At the DFT (r2SCAN) level, a (061)-oriented surface of Co9B [Cmcm] shows a surface energy of 2.70 J/m2.

At the DFT (r2SCAN) level, PaLaB8 [P42/mnm] shows a volume of 10.6 Å³/atom.

According to DFT (r2SCAN), Zn4Pd3Co [I4/mmm] has a density of 9.75 g/cm³, a cohesive energy of 3.26 eV/atom and a states at Fermi level of 0.33 per eV per atom.

At the DFT (r2SCAN) level, barium carbonate [P-62m] shows an energy of formation of -2.32 eV/atom. As measured, BaCO3 (Pnma) has a formation enthalpy of -1216 kJ/mol, or -2.521 eV/atom (298 K).

At the r²SCAN+rVV10 level, MoHf2O7 [P21] shows an energy of formation of -3.11 eV/atom.

At the DFT (r2SCAN) level, Ba2CoO4 [P21/c] shows a theoretical band gap of 1.36 eV.

According to DFT (r2SCAN), GeSe3S [Ama2] has an energy of formation of -0.18 eV/atom.

At the DFT (r2SCAN) level, Zn2HfMg [Fm-3m] shows an energy of formation of -0.15 eV/atom.